Compound	System	Functional	Remark	Intensity-weighted average harmonic wavenumber [cm-1]
α-cristobalite SiO2(101) slab bearing 4.9 single silanols (≡Si-OH) per square nanometer of surface	band of the Si-O stretch of OH bonded to Si (mixed with the bend of OH bonded to Si; motion of the slab's own bonds; 8 modes per cell) at the reacting site before the step O-H* + SiPh(OMe)3 → O-SiPh(OMe)2* + MeOH, in-plane cell area of 1.6 nm²	rev-vdW-DF2	such values missed their lab check in r2SCAN+rVV10	898